## trigonal CdGeTeO6 [P312, No. 149]
MACE-MPA-0 (machine-learned potential) results
atomic volume: 12.5 Å³/atom

## trigonal zirconium palladium oxide ZrPd2O6 [P-31m, No. 162]
DFT (PBEsol) results
C13: 175.0 GPa
C33: 228.1 GPa
C44: 127.8 GPa
ν_VRH: 0.319
isotropic aggregate VP: 7.082 km s⁻¹
polycrystalline transverse sound velocity: 3.653 km s⁻¹